DFT results

| compound | symmetry | system | method | remark | result |
|---|---|---|---|---|---|
| Si at the Σ5(001) twist GB in fcc Cu | - | substitutional at Cu site, 3.13 solute atoms/nm² | LAK + Landauer transport | the same calculation in r2SCAN missed its lab check on pure metals' clean boundaries; the solute changed the boundary's structure; may not be converged | added area-specific resistance vs. the undoped boundary 0.161 fΩ m²; specific resistance 0.318 fΩ m²; electron reflection coefficient R (mean) 26.0 %; area-normalised Landauer conductance, G/A 0.8173 ×10¹⁵ S/m² |
| HfF4(100) plus one HfF4 unit | - | reaction Hf* + 4 F* + 2 SiI4(g) → HfF2I2(g) + 2 SiFI3(g) at the added Hf atom (originally bonded to 6 F), lateral cell area of 1.52 nm² | ωB97M-V//r2SCAN+rVV10 | r2SCAN+rVV10 missed its lab check on which materials etch | energy change of the overall reaction per etched atom 1.67 eV |
| t-Hf0.5Zr0.5O2 (100) slab in vacuum (P42/nmc, 8 cation layers) | - | planes indexed in a 3.6 × 3.6 × 5.2 Å lattice, alternating hafnium and zirconium planes, oxygen adatoms bound as peroxide at 1 per 37 Å² on each face | PBEsol on r2SCAN+rVV10 geometries | not checked against measurements; the bare film is only metastable; it may have no barrier to the lower form; only metastable | reaction energy per O added to the bare film as a peroxide from O2 (negative if favourable) -0.116 eV |
| iodine-doped SnO2 (space group P42/mnm) with 2.08% of the oxygen substituted (1.1×10²¹ dopant atoms/cm³) | - | periodic array of neutral dopants, at the undoped r2SCAN lattice, site symmetry m | r²SCAN | not checked against measurements; another form is close in energy, and other methods may prefer it | relative change in lattice parameter c on relaxing the cell 0.840 %; stress-free strain perpendicular to c 1.289 %; linear lattice strain per unit dopant concentration 9.91 Å^3; computed Eg(strained) − Eg(unstrained) for the dopant-induced lattice strain alone -0.384 eV |
| amorphous-phase Ga2O3 | - | reaction Ga-O + H2S → Ga-SH + H-O of one molecule with one Ga-O bond, for one 1.88 Å Ga–O linkage taken as typical, its target Ga having 4 bonds to O and its leaving O bridging 3 Ga at 123° and 136° to the linkage, computed before adding the molecule | r2SCAN+rVV10 | a learned potential made the glass | net atomic charge on the attacked Ga (Bader) 1.94 e; Bader charge on the leaving O atom -1.33 e |
| TiBr4 adsorbed on Al-terminated γ-TiAl(110) precovered with 3.7 CH3CH(CH2)CH3 per nm² | - | 1.37 nm² cell | optB88-vdW//rev-vdW-DF2 | may include a further rebuilding of the surface; a rough estimate, and no saddle | barrier to passage of the molecule through the surface layer, measured from the gas phase 0.77 eV |
| GaAlSb2 | P-4m2 | chromium incorporated on the gallium sublattice, ordered alloy | DD-RSH-CAM | - | d_min(Cr–Sb), q = 0 2.69 Å; Δr(Cr) from the lattice site, q = 0 0.09 Å; d_min(Cr–Sb), q = -1 2.70 Å; Δr(Cr) from the lattice site, q = -1 0.03 Å |
| amorphous-phase GeSe | - | one H2 molecule | r2SCAN+rVV10 | not checked against measurements; a learned potential made the glass; in some cells the top is approximate, as no saddle converged, or a lower path may be missing | activation energy for permeation, from the gas phase to the top of the easiest path through the glass (median of 5 cells) 0.73 eV; permeation barrier height ΔE‡ + ΔZPE (highest point of the easiest path through the glass minus the free gas, median of 5 cells) 0.83 eV; median of ETS − E_min for diffusion over 5 cells (TS: highest point of the easiest path through the glass, min: lowest-energy site) 0.75 eV; E_top − E_site for diffusion, ZPE included (highest point of the easiest path through the glass above the lowest-energy site, 5-cell median) 0.78 eV |
| the reaction Zr(CH2)(CH3)* → Zr(CH3)* + CH2* on Al-terminated D023-ZrAl3(110) | - | - | optB88-vdW//rev-vdW-DF2 | the same calculation in rev-vdW-DF2 missed its lab check; the saddle has no imaginary mode on a rigid slab | activation energy from the adsorbed reactant 0.86 eV |
| amorphous indium zinc oxide (1:5 In:Zn) with one O replaced by F | - | in place of an O atom that was bonded to four Zn atoms at 1.96, 1.99, 2.01 and 2.09 Å | HISS | a learned potential made the glass; not checked against measurements; one site in one model; one of its charges may have a lower form; includes a lasting rearrangement of the glass | (+/-) CTL below the CBM -1.02 eV |
| monoclinic HfO2 | P21/c | In on Hf's site next to Ti on Hf's site, charge 0, spin 1/2, about C1 symmetry, nucleus: In with 7 O at 2.10 to 2.40 Å, part of the defect, 2.34 Å from the atom with the most spin | HSE | a lower, rearranged state exists; the isotropic part lacks core polarization | ¹¹⁵In HFC tensor principal value closest to zero -34.9 MHz; indium-115 hyperfine tensor eigenvalue with the second-largest absolute value -35.9 MHz; ¹¹⁵In HFC tensor principal value of greatest magnitude -38.3 MHz |
| 2H-AlN | - | scandium–hafnium complex (Sc_Al–Hf_Al), charge -1, spin 1, about Cs symmetry, nucleus: Hf with 5 N at 2.05 to 2.79 Å, part of the defect and with the most spin | r2SCAN on HSE06 geometries | hardly checked against measurements for such a metal; the orbital term is left out, and may be large; the isotropic part lacks core polarization | isotropic hyperfine coupling constant of ¹⁷⁷Hf 54.4 MHz; ¹⁷⁷Hf anisotropic hyperfine parameter b (A∥ = a + 2b) 5.55 MHz |
| a-In–Ga–Zn–O with cation ratio In:Ga:Zn = 10:1:1 | - | In atom (bonded to 5 O; 2.76 Å from the defect) at interstitial H (charge -1; as H on metal; nearest metals In at 1.8 Å, Zn at 2.2 Å, In at 2.8 Å, In at 3.2 Å and In at 3.2 Å) | r²SCAN | not checked against measurements; a learned potential made the glass; usually not the lowest form at this charge; includes a lasting rearrangement of the glass; without the cell's charged background, about 0.2 eV higher per unit of positive charge; with the core hole its sign may differ | initial-state chemical shift of the In 1s binding energy from its mean in the defect-free film 0.19 eV; initial-state contribution to the In 1s binding energy shift, referenced to the same atom with no defect present 0.01 eV |
| a-In–Ga–Zn–O with cation ratio In:Ga:Zn = 3:1:1 | - | In atom (bonded to 6 O; 3.21 Å from the defect) at interstitial H (charge -1; as a hydroxyl; nearest metals Zn at 2.3 Å, In at 2.4 Å, In at 2.5 Å, In at 3.0 Å and In at 3.2 Å) | LAK on r2SCAN geometries | such values missed their lab check, which had only other elements; a learned potential made the glass; it may ionize in a larger cell; metals trap two of the electrons, and in HSE06 such forms are almost never as stable as charge +1 | nuclear quadrupole interaction constant C_Q(¹¹⁵In) 259 MHz |
| InGaZnO4 (R3m) containing 1.4×10²¹ cm⁻³ of P_In defects (11.1% of In sites) | - | Ga and Zn ordered into separate layers, periodic C1h impurity centers in the neutral charge state, lattice vectors from r2SCAN before doping, SOC off | LAK on r2SCAN geometries | not checked against measurements; another form is close in energy, and other methods may prefer it | computed P s gap-level centroid, E − E_VBM 1.11 eV; computed onset of the P s impurity band in the band gap, measured from the valence band top 0.87 eV; computed P s gap-band top above the valence-band top 1.17 eV; filled fraction of the P s in-gap level 100 %; phosphorus share of the phosphorus s level in the band gap 32 % |
| Ta5N6 | P6_3/mcm | molybdenum incorporated on the tantalum sublattice, energetically preferred site among the inequivalent ones | optB86b-vdW on r2SCAN geometries | not checked against measurements | solution energy of Mo relative to bulk Mo and bulk Ta 1.44 eV |
| a single Cu adatom on Ag(111) under 1.5% of biaxial tension | - | - | transition-state theory on RPBE with r2SCAN+rVV10's prefactor | not checked against measurements; only a scale, as the barrier is under 3 kT | per-path rate constant for hopping in the lowest-barrier direction at 25 °C 1.2e+11 s⁻¹; per-path rate constant for hopping in the lowest-barrier direction at 100 °C 2.1e+11 s⁻¹; per-path rate constant for hopping in the lowest-barrier direction at 250 °C 4e+11 s⁻¹; per-path rate constant for hopping in the lowest-barrier direction at 400 °C 5.8e+11 s⁻¹ |
| N-vacancy defect near the interface of pseudomorphically strained Al0.25Ga0.75N on GaN(0001) | - | 6.2 Å into the GaN from interface 2, the N face, (000-1), of GaN against Al0.25Ga0.75N, total charge +1, reaction: the N vacancy + H2 → 2 H on its cations | r²SCAN | one path at one site in one model; only H's modes are counted; not checked against measurements | ΔZPE of the forward barrier for H -0.096 eV; ZPE correction to Ea,fwd with D in place of H -0.068 eV; zero-point contribution to the barrier of the back reaction with hydrogen -0.033 eV; ΔZPE of the reverse barrier with deuterium -0.023 eV; reaction-energy shift from zero-point motion for ¹H -0.064 eV; zero-point vibrational energy (ZPVE) correction to the energy of reaction, deuterium case -0.045 eV |
| a-In–Ga–Zn–O with cation ratio In:Ga:Zn = 1:4:1 | - | O atom (neighbours Ga at 1.82 Å (which has 5 O), Zn at 1.90 Å (4 O), In at 2.12 Å (6 O); 4.23 Å from the defect) at an O vacancy holding one H (charge 0; as H on metal; the missing O was bonded to 3 Ga and 1 Zn; nearest metals Ga at 1.7 Å, Ga at 1.9 Å, Ga at 2.5 Å, Zn at 2.7 Å and Ga at 3.6 Å) | HSE06 on r2SCAN geometries | not checked against measurements; a learned potential made the glass; it may ionize in a larger cell; this form is never the stable one in HSE06 | oxygen-17 isotropic hyperfine coupling (HFC) -84.0 MHz; principal ¹⁷O hyperfine coupling constant of smallest magnitude -74.0 MHz; intermediate-magnitude principal value of the ¹⁷O hyperfine tensor -74.0 MHz; largest-magnitude principal value of the ¹⁷O hyperfine tensor -104 MHz |
| bare (0001) surface of α-Al2O3 | - | C atom (bonded to 2 H, N and C) of intact adsorbed HNEtMe, surface coverage 0.73 nm⁻² | PBEsol ΔSCF on r2SCAN+rVV10 geometries | not checked against measurements | core-level C 1s binding-energy shift (relative to C bonded to 2 H, N and C in gaseous HNEtMe) 0.28 eV |
| (2×1) Si0.5Ge0.5(100) with one chlorine atom chemisorbed on each atom of the surface dimers | - | etch step (*Ge)2(*GeCl)SiCl + Cl2(g) → (*Ge)2SiCl2 + *GeCl2 (Cl2 breaking the Si-Ge dimer bond), Si center, neighbors before reaction Cl (2.04 Å), Ge (2.38 Å), Ge (2.39 Å) and Ge (2.46 Å), scission of the 2.46 Å bond, 1.22 nm² cell | rev-vdW-DF2//r2SCAN+rVV10 | not checked against measurements; one random arrangement of the alloy | energy change on adsorption of the intact reactant (negative if bound) -0.21 eV; reaction energy ΔEr (product relative to isolated reactants) -1.60 eV |
| rutile GeO2 | P4_2/mnm | vacancy–silicon complex (V_Ge–Si_Ge), charge -3, spin 1/2, about C1 symmetry, nucleus: Ge with 6 O at 1.86 to 1.91 Å, 4.37 Å from the atom with the most spin | PBEsol on HSE06 geometries | - | e²qQ/h of ⁷³Ge 15.6 MHz; local spin population from Voronoi analysis 0.000 electrons |
| fluorinated bixbyite In2O3(111), with 3.4 F per nm² | - | reaction In* + 3 F* + 2 Si(CH3)3(OCH3)(g) → In vacancy + InF(OCH3)2(g) + 2 SiF(CH3)3(g) at a top In atom (originally bonded to 3 O and 3 F), 1.78 nm² cell | HSE06-D3(BJ)//r2SCAN+rVV10 | r2SCAN+rVV10 missed its lab check on which materials etch | energy change of the overall reaction per etched atom 5.75 eV |
| F-terminated Si(100)-(2×1) (one F per dimer atom) | - | etch step (*Si)2(*SiF)SiF + F(g) → (*Si)2SiF2 + *SiF• (F• breaking the Si-Si dimer bond; biaxially strained by -2%), periodic slab with a lateral area of 1.14 nm² | RPBE//r2SCAN+rVV10 | not checked against measurements | reaction energy ΔEr (product relative to isolated reactants) -3.50 eV |
| amorphous phase of InGaZnO4 (3 K/ps quench) | - | O atom (bonded to 4 In at 2.10 to 2.27 Å), quenched structure 6, no defects | LAK on r2SCAN geometries | such values missed their lab check; a learned potential made the glass | C_Q(¹⁷O) 0.86 MHz |
| a-Ga-Zn-O (cation ratio Ga:Zn = 1:5) | - | O atom (neighbours Zn at 1.83 Å (which has 4 O), Zn at 1.86 Å (4 O), Zn at 1.91 Å (4 O); 2.74 Å from the defect) at an O vacancy (charge +2; the missing O was bonded to 1 Ga and 2 Zn; nearest metals Ga at 2.4 Å, Zn at 2.7 Å, Zn at 2.7 Å, Zn at 2.7 Å and Zn at 2.8 Å) | LAK ΔSCF on r2SCAN geometries | not checked against measurements; a learned potential made the glass; without the cell's charged background, about 0.2 eV higher per unit of positive charge | O 1s chemical shift in binding energy, referenced to the average of all O sites in the defect-free film -0.66 eV |
| a-In–Ga–Zn–O with cation ratio In:Ga:Zn = 1:2:1 | - | In atom (bonded to 5 O at 2.10 to 2.21 Å), quenched structure 8, no defects | LAK on r2SCAN geometries | such values missed their lab check, which had only other elements; a learned potential made the glass | nuclear quadrupole interaction constant C_Q(¹¹⁵In) 234 MHz |
| bilayer van der Waals heterostructure of MgCl2 on SnS2 in the antiparallel AbC AcB configuration | - | site order bottom to top, uppercase = anion, coherently strained layers | optB86b-vdW | not checked against measurements | valence band edge Ev relative to the vacuum above the top surface -6.769 eV; CB edge position vs. top vacuum level -5.260 eV |
| interstitially dissolved N in the subsurface region of CoSi(100) terminated by Co and Si | - | N coverage of 1.3 atoms/nm², most favorable site at most 2.15 Å beneath the surface | rev-vdW-DF2 | this method missed its lab check on pure metals; the clean slab may be magnetic | incorporation energy of N with μ_N = E(NH3) − 3/2 E(H2) (gas-phase molecules, negative when exothermic) 2.27 eV |
| rutile SnO2(101) covered with amorphous SiO2 | - | Si atom (bonded to 4 O at 1.60 to 1.63 Å; 5.5 Å into the amorphous SiO2 from the interface) in a stack | PBEsol ΔSCF on HSE06 geometries | atoms' shifts narrowly missed their lab check; one small model of the interface; the frozen core made Si's shifts 12% too large in test molecules | Si 2p XPS peak shift towards higher binding energy from the average position inside the amorphous SiO2 0.10 eV; initial-state component of the silicon 2p chemical shift from the mean peak position inside the amorphous SiO2 0.12 eV; final-state contribution to the Si 2p core-level shift relative to the mean line inside the amorphous SiO2 -0.02 eV |
| Ag adsorbed on free-standing monolayer 1T-HfS2 | - | - | HSE | depends on the cell's size; not checked against measurements | neutral defect formation energy referenced to fcc Ag 1.45 eV |
| a bilayer of WSiGeN4 (N-Ge-N-W-N-Si-N from the bottom) on WSi2N4 with its upper layer shifted 1/6 of the cell's long diagonal from AbBcBbA AbBcBbA stacking | - | sites lettered from the bottom, anions in capitals, strained to a common lattice, AbBcBbA BcCaCcB is at 1/3 | r2SCAN+rVV10 | not checked against measurements | E_rel vs. AbBcBbA BcCaCcB stacking 43.03 meV per unit cell; interlayer separation measured between the facing planes of atoms 3.193 Å; electrostatic potential difference (vacuum above minus vacuum below) 570.3 mV |